First-principles data

compound	space group	functional	ionization energy [eV]
Mg1 O3 Sn1(11-20) surface	R3c	DFT-r2SCAN	7.04